HISS run on Ga dangling bond (backed by two As and one O) with Ge in place of the Ga near the interface of Al2O3 on cation-terminated In0.5Ga0.5As(001), 0.4 Å below interface 1 on the In0.5Ga0.5As side, top Al2O3/cation-terminated In0.5Ga0.5As(001) interface (remark: one site in one model; a hybrid's energy for a metal is a doubtful reference; not checked against measurements) finished: passivation reaction energy (negative if exothermic) exchanging atoms with Ge and α-Ga (Fermi level at mid-gap of In0.5Ga0.5As) = 0.85 eV